[DFT-r2SCAN] rhombohedral KPrTe2 (R-3m, No. 166): E_f = -1.69 eV atom⁻¹
[DFT-r2SCAN] cubic Li2Zn3F8 (P4_332, No. 212), temperature: 300: phonon thermal conductivity κph in the direction where it is highest, from the Boltzmann equation with r2SCAN at 300 K = 2.70 W/(m·K), direction-averaged phonon thermal conductivity of the isotopically pure crystal at 300 K from the Boltzmann transport equation with r2SCAN = 2.71 W/(m·K), four-phonon scattering fraction for heat-carrying modes at 300 K from the Boltzmann transport equation with r2SCAN = 8.5 %, r2SCAN BTE mean free path Λ50 at 50% thermal conductivity accumulation at 300 K = 44.6 nm, lattice thermal conductivity along the a axis at 300 K from the Boltzmann transport equation with r2SCAN = 2.70 W/(m·K), κL along b at 300 K (r2SCAN, phonon BTE) = 2.70 W/(m·K)
[r2SCANh] orthorhombic MgHg2Se3 (Imm2, No. 44): calculated bandgap = 0.98 eV
[r2SCAN, intrinsic part, bands filled at 300 K] orthorhombic Sc2TiPt3 (Immm, No. 71): r²SCAN intrinsic SHC for a spin current polarized along its flow direction = 116 ħ/e S/cm, r2SCAN SHC = 98 ħ/e S/cm